DFT results

Task: estimate the optB86b-vdW+U+SOC result for GdOCl (P4/nmm, No. 129).
Answer: magnetic moment 2.32 μ_B/atom

Task: estimate the mBEEF result for Ni₈Ag (I4/mmm, No. 139).
Answer: magnetic moment 0.64 μ_B/atom

Task: estimate the r²SCAN result for PdNi₆Co₂In₃ (P3m1, No. 156).
Answer: magnetic moment 0.40 μ_B/atom

Q: What does AK13 give for Cd₂Mn₂SSe₃ (P1, No. 1) ([001] axis strained by +2.4%, remaining dimensions unchanged)?
A: The magnetic moment is 0.00 μ_B/atom.

Task: estimate the SCAN result for KMnVF6 (P312) (-3% biaxial strain in the (0001) plane).
Answer: magnetic moment 0.78 μ_B/atom

Task: estimate the r²SCAN-L result for Fe₄Pt₄Ni (I4/mmm, No. 139) (at a pressure of 16 GPa).
Answer: magnetic moment 1.47 μ_B/atom

Q: What does HSE give for FeNiSb (P-62m, No. 189) (remark: not the ground state)?
A: The magnetic moment is 1.00 μ_B/atom.
When FeNiSb (C1_b half-Heusler, F-43m) is measured, the saturation moment per atom is 0.787 μB.

Q: What does HSE06+D3(BJ) give for VPtS₄ (Cm, No. 8) (120° spin spiral)?
A: The magnetic moment is 0.00 μ_B/atom.